Computed values

methylated amorphous SiO2 (a model of SiOCH), with 2.8 Si-CH3 and 1.4 OH per nm², reaction O-H* + Mo(PhEt)2 → O-Mo(PhEt)(PhEt·H)* (Mo(PhEt)2 = bis(ethylbenzene)molybdenum), 1.45 nm² cell by rev-vdW-DF2//r2SCAN+rVV10 (remark: r2SCAN+rVV10 missed its lab check on barriers; a lower path may exist; one patch of a glass that a learned potential made; the saddle may be that of another motion; the slab may have a lower form) → surface reaction barrier starting from the adsorbed state 1.40 eV, transition-state energy referenced to the reactants at infinite separation 0.60 eV
bare Si(100), with buckled dimers (p(2×2)), reaction SiH3Me → SiH2Me* + H* (SiH3Me = methylsilane), 1.18 nm² cell by r2SCAN+rVV10 (remark: this method missed its lab check on barriers; a lower path may exist) → surface reaction barrier starting from the adsorbed state 0.29 eV, transition-state energy referenced to the reactants at infinite separation -0.32 eV